compound  space group  method  V/N [A^3/atom]
Li7B8C8  P-3m1  DFT (r2SCAN)  7.9
SnHgCu2Se2S2  C2  DFT (r2SCAN)  22.9
RuHfSi  P-62m  DFT (r2SCAN)  15.5
BeSc2Si3  P6/mmm  DFT (r2SCAN)  15.7